Calculated properties

Q: What does OFR2 give for Zn2TeS (space group Pmc21, #26) (remark: doubtful: it includes the strain energy of another functional's geometry)?
A: The excess enthalpy over a mechanical mixture of P63mc ZnS and P63mc ZnTe is 42.08 meV/atom.